First-principles data

PBEsol on rescaled r²SCAN geometries gives (100) cleavage with Nb replacing Mo atoms at the fracture plane in Mo (Im-3m) (1 Nb per 4 primitive in-plane unit cells (planar density 2.52 × 10¹⁴ cm⁻²), electrically neutral cell, fracture plane between layers initially 1.58 Å apart) (remark: not checked against measurements; may be of another magnetic state) a change in work of separation per Nb solute atom vs. the undoped crystal, without surface relaxation of -0.21 eV, a rigid-block cohesive strength estimated at the separation of maximum traction in r2SCAN of 41.6 GPa and an estimated change in peak cohesive stress (σ_max − σ_max,pure)/σ_max,pure at the r2SCAN peak-traction opening of -1.5 %.